Calculated properties

Crystal	Symmetry	System	Functional	Remark	Lowest optical phonon at the zone centre (negative if imaginary) [cm⁻¹]
Sr3PbO4	No. 221	-	MACE-MPA-0 (machine-learned potential)	-	-166.6
C14H16Cu2N8S4	No. 2	under 1 GPa pressure	r2SCAN+D3(BJ)	-	64.89
ScTiNb2Si2	No. 46	-	SevenNet-0 (machine-learned potential)	doubtful: it relaxed to a cell whose proportions differ from the given one's by over 8%	66.10
BeHg3S2Te2	No. 160	-	r2SCAN	-	10.63
RuRh4Si5	No. 65	-	PET-OMat-S (machine-learned potential)	-	19.91
LaPt2SbAs	P4/nmm	-	PBEsol	-	-42.79
TiRuRhTl	No. 216	-	PET-OMat-S (machine-learned potential)	-	168.7
Y3Lu3Al2N	No. 42	-	PBEsol	-	34.62
SnF4	No. 15	under 1 GPa pressure	rVV10	-	108.6
Ti8N	No. 136	-	PET-OMat-S (machine-learned potential)	-	-51.17
Mg2GaN	No. 166	-	PET-OMat-S (machine-learned potential)	-	78.00
LiNbIrGa	No. 216	-	PBEsol	-	186.3
HgPbS2	No. 115	-	PBEsol	-	14.78
Li3SbO4	No. 139	-	SevenNet-0 (machine-learned potential)	-	-132.1
BaSnV2O8	No. 164	-	WC	-	-78.10
AgAuNiSn	No. 156	-	HSEsol	-	53.79